First-principles data

At the vdW-DF-C09 level, TaTi3Cu6Ga2 (space group Cm) (remark: doubtful: it includes the strain energy of another functional's geometry) shows an energy of mixing ΔE_mix (reference states: Ti2Cu3Ga and Ta2Cu3Ga, both in space group Cmmm) of 9.613 meV per atom.